| Crystal | Symmetry | Theory | Result |
|---|---|---|---|
| B4N3P | Pm | DFT (PBEsol) | lowest q = 0 optical phonon frequency ν_opt (minus sign if imaginary) 257.0 cm⁻¹; average ε∞ 6.841; directionally averaged long-wavelength refractive index 2.616 |
| Cu1 Ir1 La1 Zn1 | No. 160 | DFT (r2SCAN) | lowest q = 0 optical phonon frequency ν_opt (minus sign if imaginary) 67.89 cm⁻¹ |
| Cl2 O1 Zn2 | No. 164 | PBEsol+D3 | lowest q = 0 optical phonon frequency ν_opt (minus sign if imaginary) -25.77 cm⁻¹ |
| Co2 Hf1 Sc1 | No. 225 | HSE03 | lowest q = 0 optical phonon frequency ν_opt (minus sign if imaginary) 169.8 cm⁻¹ |